First-principles data

With DFT (r2SCAN), we obtain for PtSn4-type IrSn$_{4}$(001) surface (2 Sn termination above Ir) a work function of 4.32 eV.
Calculations on SrYAgSe$_{3}$(001) surface (Cmcm) (half a plane of SrAgSe termination above Se) with r2SCAN+rVV10 yield an outer atoms move out from slab middle (Sr) of -0.65 Å, an outer atoms move out from slab middle (Se) of 0.15 Å and an outer atoms move out from slab middle (Ag) of -0.12 Å.
Calculations on CaBe$_{2}$As$_{2}$(10$\bar{1}$2) surface (P$\bar{3}$m1) (As termination above Be) with DFT (r2SCAN) yield a surface energy of 0.70 J/m2.
With DFT (r2SCAN), we obtain for Ce$_{2}$Pt$_{2}$In(201) surface (P4/mbm) (Pt termination above Ce) a moment within spheres of topmost atoms (Ce) of 0.99 μB.
With r2SCAN with HSE06 band edges, we obtain for Mg on Si's site in high-temperature clinoenstatite (MgSiO3) (C2/c) (in the growth that favours it most) a formation energy with Fermi level in mid gap of 3.02 eV.
With DFT (r2SCAN), we obtain for the (010) surface of LaRhO3 (Pnma) (ending in half a plane of Rh over O, from the bulk band edges) an ionization energy of 5.81 eV.
Calculations on Cu$_{4}$P$_{3}$Se$_{4}$(101) surface (P$\bar{1}$) (CuSe termination above P) with DFT (r2SCAN) yield a tensile surface stress averaged over directions of 0.3 N/m.
Calculations on Al substituting for Si complexed with a vacant O site in low quartz (SiO$_{2}$) with hybrid DFT (HSE06) yield a binding energy (positive if they attract) (Fermi level at the valence band's top) of 1.46 eV, a binding energy (positive if they attract) (Fermi level at mid-gap) of 0.09 eV, a binding energy (positive if they attract) (Fermi level at the conduction band's bottom) of 0.05 eV and a binding energy (positive if they attract) (between neutral defects) of 2.34 eV.
With DD-RSH-CAM, we obtain for interstitial H in Ba$_{2}$NH (R$\bar{3}$m) a transition level above valence band (+1/-1) of 2.10 eV and a transition level below conduction band (+1/-1) of 0.32 eV.
Calculations on Mo substituting for vanadium in Ba$_{5}$V$_{3}$O$_{12}$F (P6$_{3}$/m) with r2SCAN with HSE06 band edges yield an emission width at 300 K (hole capture at charge 0) of 0.77 eV.
With DFT (r2SCAN), we obtain for SmAuSn(10$\bar{1}$0) surface (P6$_{3}$mc) (half a plane of Sm termination above AuSn) a work function of 2.50 eV.
With r2SCAN+U, we obtain for a substitutionally disordered alloy of Ba$_{5}$V$_{1.25}$Cr$_{3.75}$O$_{14}$ (C2/m) (remark: The cell didn't keep the structure that is given, since the atoms of one kind of site moved 0.09 Å together, so its values are those of a distorted form) a mean sizes of spin moments in atomic spheres (Cr) of 1.95 μB and a mean sizes of spin moments in atomic spheres (V) of 0.59 μB.
With hybrid DFT (HSE06), we obtain for N vacancy in C10H6N2O4 (P-1) (site 2i at 0.42 0.03 0.19) a transition level above valence band (+1/0) of 0.14 eV, a transition level below conduction band (+1/0) of 2.70 eV, a transition level above valence band (0/-1) of 2.52 eV and a transition level below conduction band (0/-1) of 0.31 eV.
With DFT (r2SCAN), we obtain for a substitutionally disordered alloy of IrAs$_{1.5}$P$_{1.5}$ (Im$\bar{3}$) a volume of 17.8 Å³/atom.
Calculations on orthorhombic inverse perovskite Sr$_{3}$SiO(100) surface (2 Sr termination above Si) with r2SCAN+rVV10 yield an outer atoms move out from slab middle (Sr) of -0.28 Å.
Calculations on the (010) surface of HfZr5N3 (Cmmm) (ending in Zr over Zr2N2 and Hf) with DFT (r2SCAN) yield a surface energy of 2.16 J/m2.